* orthorhombic Sc₅In₂Si₂ (Cmce): DFT (r2SCAN) imaginary part of the interband dielectric function at 3 eV 11, imaginary part of the interband dielectric function at 5 eV 9.2
* tetragonal Pd₂ZnAl (P4/mmm): DFT (r2SCAN) imaginary part of the interband dielectric function at 3 eV 5.1, imaginary part of the interband dielectric function at 5 eV 6.1